LaYO2(O2) (No. 8); DD-r2SCANH with spin-orbit coupling; excess of the least direct gap over the band gap by DD-r2SCANH: 0.04 eV
Cs2In2O3 (No. 30); DD-r2SCANH with spin-orbit coupling; excess of the least direct gap over the band gap by DD-r2SCANH: 0.00 eV
Ga3W2Mo2Se11 (No. 5); DD-r2SCANH with spin-orbit coupling; excess of the least direct gap over the band gap by DD-r2SCANH: 0.08 eV
Lu2IBr5 (Fdd2); DD-r2SCANH with spin-orbit coupling; excess of the least direct gap over the band gap by DD-r2SCANH: 0.00 eV